hexagonal La2O3, Mn substitutional on La (Mn_La), charge +1, spin 3/2, about Cs symmetry, nucleus: La with 7 O at 2.36 to 2.70 Å, 3.95 Å from the atom with the most spin, mean of 2 alike
functional: PBEsol on HSE06 geometries
remark: hardly checked against measurements for such a metal; this charge is never the stable one; the isotropic part lacks core polarization
isotropic ¹³⁹La hyperfine coupling a: 0.33 MHz
axial ¹³⁹La hyperfine coupling b (A∥ = a + 2b): -0.32 MHz